When AgGaOS (P21/c) is calculated with PBEsol, the CBM effective mass is 0.29 m₀.

When Se₂S (P2₁) (external pressure of 4 GPa) is calculated with MN15-L, the CBM effective mass is 0.61 m₀.